[DFT (r2SCAN)] SrBaZr₂O₆ (P4/mmm): lattice parameter along the a axis = 4.178 Å, unit-cell parameter c = 8.356 Å, density = 5.731 g/cc, mean nearest-neighbour distance = 2.253 Å, distance from barium to the closest atom in its first coordination shell = 2.954 Å, longest Ba–X distance (X = first-shell neighbor) = 2.992 Å
[DFT (PBEsol)] TiPdSi₂ (P2₁/m), +1.2% isotropic strain within the (100) plane: lattice parameter along the a axis = 4.800 Å, b-axis lattice constant = 3.564 Å, unit-cell parameter c = 6.943 Å, density = 5.891 g/cc, mean nearest-neighbour distance = 2.422 Å, distance from palladium to the closest atom in its first coordination shell = 2.412 Å
[DFT (PBE)] SnGe₃ (R3m): lattice parameter along the a axis = 4.237 Å, unit-cell parameter c = 20.80 Å, density = 5.184 g/cc, mean nearest-neighbour distance = 2.548 Å
[DFT (PBEsol)] Fe₃Co₂Ni₂ (Cm), +3% isotropic strain within the (010) plane: lattice parameter along the a axis = 8.645 Å, b-axis lattice constant = 3.865 Å, unit-cell parameter c = 4.746 Å, density = 8.481 g/cc, mean nearest-neighbour distance = 2.380 Å, distance from nickel to the closest atom in its first coordination shell = 2.375 Å
[DFT (PBEsol)] Ge3C (P3m1): lattice parameter along the a axis = 3.598 Å, unit-cell parameter c = 12.16 Å, density = 5.599 g/cc, mean nearest-neighbour distance = 2.117 Å, distance from germanium to the closest atom in its first coordination shell = 1.981 Å, longest Ge–X distance (X = first-shell neighbor) = 2.455 Å
[DFT (PBEsol)] Pb2ZrTiO6 (Pmm2), started as Pmm2: lattice parameter along the a axis = 4.012 Å, b-axis lattice constant = 7.941 Å, unit-cell parameter c = 4.264 Å, density = 7.940 g/cc, mean nearest-neighbour distance = 2.036 Å, minimum distance from Pb to any other atom = 2.475 Å
[rev-vdW-DF2] NbSbBr (P-6m2): lattice parameter along the a axis = 3.301 Å, unit-cell parameter c = 14.96 Å, density = 6.928 g/cc, mean nearest-neighbour distance = 2.792 Å, distance from bromine to the closest atom in its first coordination shell = 2.681 Å, longest Br–X distance (X = first-shell neighbor) = 2.681 Å
[r²SCAN+D3(BJ)] ScSbSeTe₂ (P2₁/m), -3% isotropic strain within the (001) plane: lattice parameter along the a axis = 7.163 Å, b-axis lattice constant = 3.929 Å, unit-cell parameter c = 10.70 Å, density = 5.697 g/cc, mean nearest-neighbour distance = 2.756 Å, distance from scandium to the closest atom in its first coordination shell = 2.667 Å
[rev-vdW-DF2] Sn₂AsBr (Pmn2₁), +2% isotropic strain within the (010) plane: lattice parameter along the a axis = 4.265 Å, b-axis lattice constant = 11.37 Å, density = 5.407 g/cc, mean nearest-neighbour distance = 2.788 Å, distance from bromine to the closest atom in its first coordination shell = 2.925 Å, longest Br–X distance (X = first-shell neighbor) = 2.925 Å
[PBE+D3(BJ)] MoReS4 (P-3m1), at 4 GPa: lattice parameter along the a axis = 3.100 Å, unit-cell parameter c = 23.10 Å, density = 7.090 g/cc, mean nearest-neighbour distance = 2.384 Å, distance from molybdenum to the closest atom in its first coordination shell = 2.384 Å, longest Mo–X distance (X = first-shell neighbor) = 2.385 Å
[DFT (PBEsol)] Mn3PtN (R-3m): lattice parameter along the a axis = 5.392 Å, unit-cell parameter c = 6.554 Å, density = 11.29 g/cc, mean nearest-neighbour distance = 2.058 Å, distance from nitrogen to the closest atom in its first coordination shell = 1.902 Å, longest N–X distance (X = first-shell neighbor) = 1.902 Å
[DFT (PBEsol)] Ti₃SiO₈ (C2/m), -2% isotropic strain within the (001) plane: lattice parameter along the a axis = 8.758 Å, b-axis lattice constant = 5.667 Å, unit-cell parameter c = 4.610 Å, density = 4.351 g/cc, mean nearest-neighbour distance = 1.841 Å, distance from oxygen to the closest atom in its first coordination shell = 1.772 Å
[DFT (PBE)] Co2Ni2SiGe (P-6m2), at 4 GPa: lattice parameter along the a axis = 3.940 Å, unit-cell parameter c = 4.952 Å, density = 8.381 g/cc, mean nearest-neighbour distance = 2.328 Å
[DFT (PBEsol)] YSc₂AlN₄ (I4/mmm): lattice parameter along the a axis = 4.567 Å, unit-cell parameter c = 8.779 Å, density = 4.750 g/cc, mean nearest-neighbour distance = 2.142 Å, distance from scandium to the closest atom in its first coordination shell = 2.195 Å, longest Sc–X distance (X = first-shell neighbor) = 2.290 Å
[DFT (PBEsol)] Hf2N2S (P63/mmc), -3% biaxial strain in the (0001) plane: lattice parameter along the a axis = 3.450 Å, unit-cell parameter c = 12.93 Å, density = 10.39 g/cc, mean nearest-neighbour distance = 2.189 Å, distance from sulfur to the closest atom in its first coordination shell = 2.743 Å, longest S–X distance (X = first-shell neighbor) = 3.096 Å
[DFT (PBE)] Hf₂Si₃C₅ (R3m), +2% isotropic strain within the (0001) plane: lattice parameter along the a axis = 3.345 Å, unit-cell parameter c = 40.48 Å, density = 6.368 g/cc, mean nearest-neighbour distance = 1.958 Å, distance from carbon to the closest atom in its first coordination shell = 1.854 Å, longest C–X distance (X = first-shell neighbor) = 2.112 Å